Computed values

Crystal	Space group	Theory	Remark	Result
CrSnS3	#148	r²SCAN+rVV10	may be too low, without LO-TO splitting	highest phonon frequency 360 cm-1
NiPtO4	Cmmm	r²SCAN+U	may be too low, without LO-TO splitting	highest phonon frequency 744 cm-1
In2W3O12	Pbcn	DFT-r2SCAN	-	highest phonon frequency 1032 cm-1; mean phonon frequency 375 cm-1; Debye temperature of the mean phonon frequency 720 K; widest phonon gap 428 cm-1; zero point energy 69.8 meV/atom; isochoric specific heat at 298 K 0.326 J/(g K)
CaSe2	#140	DFT-r2SCAN	-	highest phonon frequency 272 cm-1; mean phonon frequency 143 cm-1; Debye temperature of the mean phonon frequency 274 K; widest phonon gap 14 cm-1; zero point energy 26.6 meV/atom; isochoric specific heat at 298 K 0.361 J/(g K)
Ba2NiZrS5	Cmc21	r²SCAN+rVV10	-	highest phonon frequency 350 cm-1; highest longitudinal phonon frequency at gamma 350 cm-1; mean phonon frequency 180 cm-1; Debye temperature of the mean phonon frequency 345 K; widest phonon gap 0 cm-1; zero point energy 33.5 meV/atom
MnRhAs	#189	DFT-r2SCAN	-	highest phonon frequency 290 cm-1; mean phonon frequency 158 cm-1; Debye temperature of the mean phonon frequency 302 K; widest phonon gap 7 cm-1; zero point energy 29.3 meV/atom; isochoric specific heat at 298 K 0.304 J/(g K)
Ba2GaSbS5	#62	r²SCAN+rVV10	-	highest phonon frequency 398 cm-1; highest longitudinal phonon frequency at gamma 398 cm-1; mean phonon frequency 173 cm-1; Debye temperature of the mean phonon frequency 332 K; widest phonon gap 19 cm-1; zero point energy 32.1 meV/atom
gadolinium aluminum garnet (GdAG)	-	DFT-r2SCAN	-	highest phonon frequency 851 cm-1; mean phonon frequency 421 cm-1; Debye temperature of the mean phonon frequency 807 K; widest phonon gap 39 cm-1; zero point energy 78.2 meV/atom; isochoric specific heat at 298 K 0.441 J/(g K)
SiS2-type beryllium iodide	-	r²SCAN+rVV10	-	highest phonon frequency 508 cm-1; mean phonon frequency 189 cm-1; Debye temperature of the mean phonon frequency 362 K; widest phonon gap 199 cm-1; zero point energy 35.1 meV/atom; isochoric specific heat at 298 K 0.255 J/(g K)
ScAu3	#59	DFT-r2SCAN	-	highest phonon frequency 214 cm-1; mean phonon frequency 112 cm-1; Debye temperature of the mean phonon frequency 214 K; widest phonon gap 60 cm-1; zero point energy 20.8 meV/atom; isochoric specific heat at 298 K 0.152 J/(g K)
Ca2ScOsO6	P21/c	DFT-r2SCAN	-	highest phonon frequency 789 cm-1; mean phonon frequency 345 cm-1; Debye temperature of the mean phonon frequency 662 K; widest phonon gap 89 cm-1; zero point energy 64.2 meV/atom; isochoric specific heat at 298 K 0.473 J/(g K)
Ni8GeSi7	#2	DFT-r2SCAN	-	highest phonon frequency 410 cm-1; mean phonon frequency 252 cm-1; Debye temperature of the mean phonon frequency 484 K; widest phonon gap 0 cm-1; zero point energy 47.0 meV/atom; isochoric specific heat at 298 K 0.473 J/(g K)
Nb5Ga3	#140	DFT-r2SCAN	-	highest phonon frequency 305 cm-1; mean phonon frequency 178 cm-1; Debye temperature of the mean phonon frequency 342 K; widest phonon gap 0 cm-1; zero point energy 33.1 meV/atom; isochoric specific heat at 298 K 0.277 J/(g K)
Ag5Cu2F12	C2/m	DFT-r2SCAN	has imaginary modes; may be too low, without LO-TO splitting	highest phonon frequency 506 cm-1
Ba6Os2ON6	#148	DFT-r2SCAN	may be too low, without LO-TO splitting	highest phonon frequency 887 cm-1
2H-copper indium oxide	#194	DFT-r2SCAN	-	highest phonon frequency 723 cm-1; mean phonon frequency 311 cm-1; Debye temperature of the mean phonon frequency 596 K; widest phonon gap 106 cm-1; zero point energy 57.8 meV/atom; isochoric specific heat at 298 K 0.381 J/(g K)
AlSbO3	#148	r²SCAN+rVV10	-	highest phonon frequency 823 cm-1; highest longitudinal phonon frequency at gamma 823 cm-1; mean phonon frequency 418 cm-1; Debye temperature of the mean phonon frequency 801 K; widest phonon gap 15 cm-1; zero point energy 77.7 meV/atom
CrFeP	#62	DFT-r2SCAN	may be too low, without LO-TO splitting	highest phonon frequency 480 cm-1
MnPtS4	#12	r²SCAN+rVV10	may be too low, without LO-TO splitting	highest phonon frequency 365 cm-1
CaMoO3	#62	r²SCAN+U	-	highest phonon frequency 782 cm-1; mean phonon frequency 339 cm-1; Debye temperature of the mean phonon frequency 651 K; widest phonon gap 50 cm-1; zero point energy 63.1 meV/atom; isochoric specific heat at 298 K 0.533 J/(g K)
Tl2CS3 (thallium(I) trithiocarbonate)	#15	r²SCAN+rVV10	-	highest phonon frequency 919 cm-1; highest longitudinal phonon frequency at gamma 919 cm-1; mean phonon frequency 241 cm-1; Debye temperature of the mean phonon frequency 463 K; widest phonon gap 373 cm-1; zero point energy 44.8 meV/atom
MgGa2I8	#12	r²SCAN+rVV10	-	highest phonon frequency 258 cm-1; highest longitudinal phonon frequency at gamma 253 cm-1; mean phonon frequency 104 cm-1; Debye temperature of the mean phonon frequency 199 K; widest phonon gap 29 cm-1; zero point energy 19.3 meV/atom
MnAu2	#139	DFT-r2SCAN	-	highest phonon frequency 206 cm-1; mean phonon frequency 114 cm-1; Debye temperature of the mean phonon frequency 220 K; widest phonon gap 17 cm-1; zero point energy 21.3 meV/atom; isochoric specific heat at 298 K 0.162 J/(g K)
VO3	#12	r²SCAN+rVV10	may be too low, without LO-TO splitting	highest phonon frequency 1605 cm-1
γ-triphosphorus pentanitride	-	DFT-r2SCAN	-	highest phonon frequency 1297 cm-1; highest longitudinal phonon frequency at gamma 1297 cm-1; mean phonon frequency 650 cm-1; Debye temperature of the mean phonon frequency 1248 K; widest phonon gap 8 cm-1; zero point energy 120.9 meV/atom
monoclinic KGW	-	DFT-r2SCAN	-	highest phonon frequency 959 cm-1; highest longitudinal phonon frequency at gamma 944 cm-1
CuMnZrS4	#74	DFT-r2SCAN	may be too low, without LO-TO splitting	highest phonon frequency 377 cm-1
ScNi4Au	F-43m	DFT-r2SCAN	-	highest phonon frequency 353 cm-1; mean phonon frequency 179 cm-1; Debye temperature of the mean phonon frequency 343 K; widest phonon gap 11 cm-1; zero point energy 33.2 meV/atom; isochoric specific heat at 298 K 0.293 J/(g K)
MgNiPt2O6	#65	r²SCAN+U	-	highest phonon frequency 759 cm-1; highest longitudinal phonon frequency at gamma 757 cm-1; mean phonon frequency 417 cm-1; Debye temperature of the mean phonon frequency 800 K; widest phonon gap 0 cm-1; zero point energy 77.6 meV/atom
Y(SeO4)F	#12	DFT-r2SCAN	-	highest phonon frequency 1021 cm-1; highest longitudinal phonon frequency at gamma 1021 cm-1; mean phonon frequency 374 cm-1; Debye temperature of the mean phonon frequency 717 K; widest phonon gap 267 cm-1; zero point energy 69.5 meV/atom
Cs2PaF7	C2/c	DFT-r2SCAN	-	highest phonon frequency 540 cm-1; mean phonon frequency 207 cm-1; Debye temperature of the mean phonon frequency 398 K; widest phonon gap 22 cm-1; zero point energy 38.5 meV/atom; isochoric specific heat at 298 K 0.355 J/(g K)
PrCuIn	#189	DFT-r2SCAN	-	highest phonon frequency 178 cm-1; mean phonon frequency 106 cm-1; Debye temperature of the mean phonon frequency 204 K; widest phonon gap 13 cm-1; zero point energy 19.7 meV/atom; isochoric specific heat at 298 K 0.229 J/(g K)